## surface reaction WO2Cl2(ads) + SiH3(ads) → WO2Cl(ads) + SiH3Cl(ads) on Si-terminated tetragonal WSi2(112)
optB88-vdW//rev-vdW-DF2 results
remark: the same calculation in rev-vdW-DF2 missed its lab check
activation energy relative to the separately adsorbed reactants: 1.16 eV